We ran HSE06 on Pb_Sb (5-fold site) in LaCu₂Sb₂ (lanthanum copper antimonide) (Cmme) (1 in 12) and found that its near-Fermi-level density of states (DOS, window half-width ≈ 0.4 eV) is 0.198 states/eV per atom. We ran PBEsol on Ta_Ti in Cu3Au-type TiPt₃ (1 in 8) and found that its near-Fermi-level density of states (DOS, window half-width ≈ 0.4 eV) is 0.911 states/eV per atom. When Li_Al in CaF2-type PtAl₂ (1 in 16) is calculated with PBEsol, the near-Fermi-level density of states (DOS, window half-width ≈ 0.4 eV) is 0.394 states/eV per atom. When the (11-20) facet of intermetallic Ru₂Ir₂Co (R3m) (8.0 Å film) is calculated with PBEsol, the workfunction is 4.7 eV. When Pb_Sn in intermetallic AgSn₂ (I4/mmm) (1 in 18) is calculated with r2SCAN, the substitution energy E_sub is -0.2 eV. When a neutral Ga vacancy (6-fold site) in Ba4Ga2O (P21/m) (28-atom cell) is calculated with r2SCAN, the average outward relaxation of the first-neighbor shell around the defect is 0.223 Å and the max. displacement of host atoms is 0.234 Å. We ran PBEsol on V_Al⁰ in intermetallic MoPd₆Al (P4/mmm) (32-atom cell) and found that its average outward relaxation of the first-neighbor shell around the defect is 0.010 Å and its max. displacement of host atoms is 0.056 Å. We ran MACE-MPA-0 (machine-learned potential) on intermetallic Ni₂Cu₃In₅ (Cm) and found that its Debye temperature derived from elastic moduli is 253.5 K. We ran MS-B86bl on the (100) facet of intermetallic MgPtGa₃ (I4mm) (5.7 Å film) (remark: doubtful) and found that its near-Fermi-level density of states (DOS, window half-width ≈ 0.2 eV) is 0.506 states/eV per atom. When Ga₅AlAs₂Sb₄ (Cm) is calculated with r2SCAN, the a-axis lattice constant is 15.71 Å, the b-axis length is 4.220 Å and the c lattice constant is 10.09 Å. When the (11-20) surface of ZrFeSb (P63mc) (10.8 Å film) is calculated with HSE06 (remark: doubtful: it includes the strain energy of another functional's geometry), the γ_surf is 1.2 J/m^2. When the (11-20) facet of Hg₂ZnSe₃ (mercury zinc selenide) (P3m1) (4.2 Å film) is calculated with PBEsol, the γ_surf is 0.2 J/m^2. When In substituting for Ga in V6CrGa (Pm-3) (1 in 4) is calculated with r2SCAN, the a-axis lattice constant is 4.738 Å, the average distance from the impurity site to the 12 nearest atoms is 2.723 Å and the lattice volume change on a per-atom basis is 1.537 %. We ran TM on intermetallic SrMgSn (Pnma) and found that its theoretical Eg is 0.0 eV. When a neutral Hf-on-Al antisite (site 3 of 4) in ScHf2Al9 (P4/mmm) (24-atom cell) is calculated with r2SCAN, the near-Fermi-level density of states (DOS, window half-width ≈ 0.4 eV) is 0.355 states/eV per atom. When the (110) facet of intermetallic HfNbIn (I4mm) (22.6 Å film) is calculated with r2SCAN+D3(BJ), the γ_surf is 2.1 J/m^2. We ran r2SCAN on a film with its surfaces parallel to the (100) planes of Sr₂ZnPAs (about 14 Å thick (on the ordered crystal's own axes), with Bi for the outermost P) and found that its near-Fermi-level density of states (DOS, window half-width ≈ 0.2 eV) is 0.306 states/eV per atom. We ran LDA on Ga_Mg in ordered Mg₀.₅Zn₀.₅S (P-4m2) (1 in 8) and found that its net μ_spin per cell is 0.926 μB and its maximum atom-resolved spin moment is 0.346 μB. We ran r2SCAN+rVV10 on the (001) facet of Cu₂ZrS₃ (copper zirconium sulfide) (C2/m) (19.2 Å film) and found that its γ_surf is 0.6 J/m^2. When the (110) facet of intermetallic Co₄ZnGa₃ (P4/mmm) (6.0 Å film) is calculated with HISS (remark: doubtful), the workfunction is 4.3 eV. When the (010) surface of Bi3AsSe3 (P21/m) (8.4 Å film) is calculated with r2SCAN, the conduction band minimum below the vacuum level is 4.4 eV. We ran r2SCAN+D3(BJ)+SOC on ZrTa5Mo6 (Immm) (remark: doubtful: it includes the strain energy of another functional's geometry) and found that its E_f is -0.1 eV atom⁻¹. When Sc_Sn in Cu₂ZnSnS₄ (copper zinc tin sulfide) (I-42m) (1 in 5) is calculated with PET-OMat-S (machine-learned potential), the substitution energy E_sub is -3.1 eV. We ran HSE06 on the (100) facet of ScIn₃AlN₅ (scandium indium aluminum nitride) (Imm2) (3.4 Å film) and found that its theoretical Eg is 2.0 eV. When ZrTi3Au4In8 (I4/mmm) is calculated with PBEsol, the E_f is -0.3 eV atom⁻¹. When the (010) surface of CoPt5 (Cmmm) (5.8 Å film) is calculated with PBEsol, the near-Fermi-level density of states (DOS, window half-width ≈ 0.2 eV) is 1.450 states/eV per atom and the maximum atom-resolved spin moment is 2.123 μB. When InGa3AlP3As2 (C222) is calculated with r2SCAN+D3(BJ) (remark: doubtful: it includes the strain energy of another functional's geometry), the E_f is -0.5 eV atom⁻¹. We ran r2SCAN on Hg substituting for In in CoPdAu2In (P3m1) (1 in 6) and found that its near-Fermi-level density of states (DOS, window half-width ≈ 0.4 eV) is 0.456 states/eV per atom, its net μ_spin per cell is 0.043 μB and its maximum atom-resolved spin moment is 2.147 μB. When the (100) facet of FrNa₂AsS₄ (I-42m) (3.6 Å film) is calculated with HSE06, the conduction band minimum below the vacuum level is 3.0 eV. When the (010) facet of AgBi₂Se₃Cl (P2₁/m) (4.1 Å film) is calculated with MS1, the conduction band minimum below the vacuum level is 3.9 eV. We ran optB88-vdW on the (110) facet of Sr₂PtH₆ (strontium platinum hydride) (Cmce) (7.7 Å film) and found that its conduction band minimum below the vacuum level is 1.7 eV. When V_Sc⁰ in intermetallic ScNbCo₄ (F-43m) (24-atom cell, from the pure elements) is calculated with HSE06 (remark: doubtful: it includes the strain energy of another functional's geometry), the E_f is 2.6 eV.